Calculated properties

Q: What does RPBE//rev-vdW-DF2 give for N(CH₃)₂ transfer from Al(N(CH₃)₂)3Cl* to the Al/Co-terminated CoAl(110) surface to give Al(N(CH₃)₂)2Cl* and N(CH₃)₂* (remark: this method puts whole depositions too far uphill)?
A: The ΔE_rxn (species adsorbed separately) is -0.99 eV.

Task: estimate the r²SCAN ΔSCF on r²SCAN+rVV10 geometries result for a C atom (bonded to H, O and 2 C) of intact adsorbed AlMe2(OiPr) on hydroxylated monoclinic HfO₂(1̄11) surface (2.3 terminal OH/nm², 2.3 bridging OH/nm²) (coverage 0.76 per nm²) (remark: its lab check passed, but had no case like this).
Answer: C 1s BE (vs. E_vac of the adsorbate-free surface, one-point calibration to experiment) 291.05 eV

Task: estimate the LDA on r²SCAN+rVV10 geometries result for a free-standing (011) film of 8 cation layers cut from polar orthorhombic (Pca21) Hf0.5Zr0.5O2 (polar axis c, Hf and Zr in alternate planes, with 1 × (F⁻ added on the positive face and O replaced by F on the negative face) per 37 Å² cell) (remark: not checked against measurements; rough, as the bare film leaves this phase).
Answer: reaction energy ΔE_r of the bare film with HF, releasing H₂O, per pair of charges placed on the faces (negative if exothermic) -2.124 eV

Q: What does r²SCAN+rVV10 give for bis(ethylcyclopentadienyl)ruthenium adsorbed on a full inhibitor layer of methanesulfonic acid (bound by MeSO3H → CH3SO3* + ½ H2; 5.7 per nm²), less one molecule per cell, on clean ruthenium (0001) surface (1.57 nm² cell)?
A: The smallest separation between an C atom of the molecule and an H atom of an inhibitor is 2.50 Å, the precursor Ru height above the top non-hydrogen atom of the undisturbed layer is 2.5 Å and the net Bader charge of the adsorbed molecule is 0.02 e.

Q: What does HSE06 on r²SCAN geometries give for an O atom (neighbours Zn at 1.98 Å (which has 4 O), In at 2.01 Å (3 O), In at 2.11 Å (5 O); 3.01 Å from the defect) at an O vacancy (charge +1; the missing O was bonded to 3 In; nearest metals In at 1.7 Å, In at 2.2 Å, In at 2.3 Å, Ga at 3.1 Å and Zn at 3.4 Å) in amorphous oxide with a metal composition of In:Ga:Zn = 2:3:1 (remark: not checked against measurements; a learned potential made the glass; this form is never the stable one in HSE06)?
A: The isotropic component of the ¹⁷O hyperfine tensor is -42.8 MHz, the principal ¹⁷O hyperfine coupling constant of smallest magnitude is -34.4 MHz, the ¹⁷O hyperfine tensor eigenvalue of second-largest magnitude is -34.8 MHz and the largest-magnitude principal value of the ¹⁷O hyperfine tensor is -59.2 MHz.

Q: What does r²SCAN + SOC + Boltzmann transport with a constant mean free path give for Cd₂Ca (P6₃/mmc) (r2SCAN structure) (remark: the same calculation in r2SCAN missed its lab check)?
A: The weak-field ordinary Hall coefficient at 295 K with the magnetic field along the a axis is 11.7 ×10⁻¹⁰ m³/C, the ordinary weak-field Hall coefficient at 295 K with the field along the c axis (negative for electron-like carriers) is 2.25 ×10⁻¹⁰ m³/C and the direction-averaged ordinary low-field Hall coefficient R_H at 295 K (negative for electrons) is 8.55 ×10⁻¹⁰ m³/C.

Q: What does PBE0-D3(BJ)//ωB97X-D3(BJ) give for the gas-phase dissociative electron attachment e⁻ + SnF4(PMe3) → SnF4⁻ + PMe3 (remark: not checked against measurements)?
A: The 0 K thermochemical limit for the reaction is -0.99 eV.

Q: What does rev-vdW-DF2//r²SCAN+rVV10 give for the etch step (*NH)(*O)2SiF + HF(g) + NH3(g) → (*NH)(*O)SiF2 + *OH + NH3(g) (HF breaking the Si-O back bond, with NH3 as the proton's relay; NH in place of one of the site's O neighbours) on hydroxylated α-cristobalite SiO₂(101) (4.9 OH/nm², single silanols) (1.63 nm² cell) (remark: not checked against measurements; a lower adsorbed state, with the proton already passed, may exist)?
A: The total adsorption energy of the two co-adsorbed reactants (negative for exothermic adsorption) is -1.46 eV.